Calculated properties

Formula & Symmetry & Case & Theory & Remark & WF (avg. of top and bottom faces) [eV] \\
\hline
NbP & I4$_1$md & free-standing 0.66 nm thick (112) film, 6-atomic-layer slab, asymmetric termination, ordered O adsorption on the Nb-terminated top side at a coverage of 3.4 × 10¹⁴ atoms/cm² & DFT (r2SCAN) & this method missed its lab check on elements' work functions & 4.62 \\
Au & Fm$\bar{3}$m & free-standing 0.71 nm thick (111) film, slab of 3 atomic layers, ordered N adlayer (6.8 atoms/nm²) on the top surface & RPBE on rescaled r²SCAN geometries & this method missed its lab check on elements' work functions & 5.43 \\